First-principles data

We ran r2SCAN+rVV10 on the 121Sb Mössbauer spectrum of Y6CoSb2 (P-62m) and found that its isomer shift against InSb (Sb) is 1.75 mm/s, its quadrupole coupling (Sb) is 1.15 mm/s, its field gradient Vzz (Sb) is -2.62 ×10²¹ V/m² and its field gradient's asymmetry (Sb) is 0.00. We ran DFT (r2SCAN) on Fe2Rh3Pd2 (Cmmm) and found that its resistivity times mean free path along worst axis is 123 ×10⁻¹⁶ Ω m². We ran r2SCAN+rVV10 on Rb₂LaNpSe₄ (P2/m) and found that its energy above hull is 1 meV/atom, its cohesive energy is 4.64 eV/atom, its density is 5.45 g/cm³ and its formation energy with spin-orbit coupling is -1.914 eV/atom. We ran DFT (r2SCAN) on NaTlCrO₄ (P2₁/m) and found that its volume is 16.9 Å³/atom. We ran r2SCAN+U on CeB₂O₄F (Pbca) and found that its bulk modulus is 88 GPa. When LaScZn₂ (P4/mmm) is calculated with DFT (r2SCAN), the mean Bader basin volume (La) is 25.2 Å³, the mean Bader basin volume (Sc) is 12.7 Å³ and the mean Bader basin volume (Zn) is 25.4 Å³. We ran r2SCAN+rVV10 on Pb3O2(SO4) (P21/m) and found that its computed band gap is 3.24 eV. When ScMg₄Pt₅ (P4/mmm) is calculated with DFT (r2SCAN), the field gradient Vzz (Sc) is 1.51 ×10²¹ V/m², the field gradient's asymmetry (Sc) is 0.00, the quadrupole coupling size (Sc) is 8.02 MHz and the highest NQR line (Sc) is 1.72 MHz. When CuMn₄AlSe₈ (F-43m) is calculated with DFT (r2SCAN), the plasma frequency is 2.37 eV, the rms Fermi velocity is 3.40 ×10⁵ m/s, the resistivity times mean free path is 32.8 ×10⁻¹⁶ Ω m² and the spin polarisation of current is 100 %. We ran DFT (r2SCAN) on NaRuF6 (R-3) and found that its largest spin moment within a sphere is 1.63 μB. When Y₂Ni₃IrSi₄ (P-4m2) is calculated with DFT (r2SCAN) (remark: metallic, and in good metals electrons carry most of the heat), the bulk over shear modulus is 1.87, the longitudinal sound speed is 6.15 km/s, the transverse sound speed is 3.44 km/s, the mean sound speed is 3.83 km/s, the Debye temperature is 462 K and the minimum lattice thermal conductivity is 1.2 W/(m K). We ran DFT (r2SCAN) on YNi₂Al₁₀ (Cmcm) and found that its colour CIELAB (L*) is 85, its colour CIELAB (a*) is 0.00, its colour CIELAB (b*) is 2 and its colour CIELAB (C*) is 2. We ran r2SCAN shifted to the HSE06 gap + SOC on KNa₂BiCl₆ (R3) and found that its refractive index at 589 nm (across c) is 1.87 and its refractive index at 589 nm (along c) is 1.85. We ran r2SCAN+rVV10 on Rb₃AcNp₂Te₆ (C2/m) and found that its energy above hull is 5 meV/atom, its cohesive energy is 4.14 eV/atom and its density is 5.93 g/cm³. We ran DFT (r2SCAN) on PdGe4 (Ccce) and found that its plasma frequency is 4.23 eV, its rms Fermi velocity is 6.62 ×10⁵ m/s, its resistivity times mean free path is 19.7 ×10⁻¹⁶ Ω m², its lowest plasma frequency is 3.57 eV, its highest plasma frequency is 4.99 eV and its resistivity times mean free path along best axis is 15.3 ×10⁻¹⁶ Ω m². When Ca₄Pd₂Ag₃ (P-3m1) is calculated with DFT (r2SCAN), the mean Bader charge (Ca) is 1.33 e, the mean Bader charge (Pd) is -1.46 e and the mean Bader charge (Ag) is -0.81 e. When Ti₃NbO₈ (P2/m) is calculated with r2SCAN+U, the bulk modulus is 217 GPa. When C10H6Br4Cl2HgN2 (P-4b2) is calculated with r2SCAN+rVV10, the bulk over shear modulus is 2.46, the longitudinal sound speed is 2.77 km/s, the transverse sound speed is 1.42 km/s, the mean sound speed is 1.59 km/s, the Debye temperature is 192 K and the minimum lattice thermal conductivity is 0.51 W/(m K). We ran DFT (r2SCAN) on V4AlC3 MAX phase (P63/mmc) and found that its permittivity at 633 nm (ε1) is 2.1 and its permittivity at 633 nm (ε2) is 23. We ran DFT (r2SCAN) on SrMgAg₄Ga₂ (R-3m) and found that its volume is 20.5 Å³/atom. When Zr₅Ge₂As₂ (Cmce) is calculated with DFT (r2SCAN), the field gradient Vzz (Ge) is 7.38 ×10²¹ V/m², the field gradient's asymmetry (Ge) is 0.32, the quadrupole coupling size (Ge) is 35.0 MHz, the highest NQR line (Ge) is 5.78 MHz, the field gradient Vzz (As) is 4.05 ×10²¹ V/m² and the field gradient's asymmetry (As) is 0.86. We ran DFT (r2SCAN) on Ba₂In₂Sn₂P (C2/m) and found that its nearest neighbours (In–P) is 2.61 Å, its nearest neighbours (Sn–Sn) is 2.98 Å and its nearest neighbours (Ba–P) is 3.13 Å. When Na₂(O₂)Cl (C2/m) is calculated with DFT (r2SCAN), the nearest neighbours (O–O) is 1.33 Å, the nearest neighbours (Na–O) is 2.38 Å and the nearest neighbours (Na–Cl) is 2.81 Å. When Sc5HfIn6 (Immm) is calculated with DFT (r2SCAN), the log moment slope with log volume is 0.34 and the hydrostatic bulk modulus is 75.1 GPa. When Ca₅Ag₂Au₂ (Cmce) is calculated with DFT (r2SCAN), the states at the Fermi level is 0.52 per eV per atom. When TaCo2Ni (P4/mmm) is calculated with DFT (r2SCAN), the volume is 11.8 Å³/atom. When Hf₂BiP (R3m) is calculated with DFT (r2SCAN), the resistivity times mean free path along worst axis is 138 ×10⁻¹⁶ Ω m². We ran hybrid DFT (HSE06) on TlSb3F18 (P-3) and found that its computed band gap is 4.92 eV. We ran DFT (r2SCAN) on Li₁₄Cr₂N₈H (P-3) and found that its site moments (Cr) is 0.43 μB. When LiBaAlF₆ (P2₁/c) is calculated with DFT (r2SCAN), the mean Bader charge (Li) is 0.91 e, the mean Bader charge (Ba) is 1.77 e, the mean Bader charge (Al) is 2.64 e and the mean Bader charge (F) is -0.89 e. We ran r2SCAN+U shifted to the HSE06 gap on KFeTeO₆ (P312) and found that its onset of direct absorption at 1 per μm is 2.77 eV, its computed onset above band gap is 0.08 eV, its onset of direct absorption at 10 per μm is 2.80 eV, its direct absorption at 589 nm is 0.00 per μm and its efficiency of an ideal solar cell 0.5 μm thick by direct absorption is 7.3 %. We ran r2SCAN+rVV10 on the 119Sn Mössbauer spectrum of Cu₂SnTe₃ (Imm2) and found that its isomer shift against CaSnO3 or SnO2 (Sn) is 2.20 mm/s, its quadrupole splitting (Sn) is 0.71 mm/s, its field gradient Vzz (Sn) is -7.81 ×10²¹ V/m² and its field gradient's asymmetry (Sn) is 0.75.